Computed values

fluorinated wurtzite ZnO(10-10) with 11.9 F per nm², surface Zn atom (bonded to 2 O and 2 F, and to F of the adsorbate; 2.7 Å below the adsorbate-free surface's top heavy atom) beside reacted HF (split into F (on Zn) and H (on O)), surface coverage 0.75 nm⁻² by HSE06 ΔSCF on r2SCAN+rVV10 geometries (remark: its lab check passed, but had no case like this; the surface is metastable, as it has a lower form; other products may be lower) => Zn 2p3/2 CLS relative to the substrate component 0.88 eV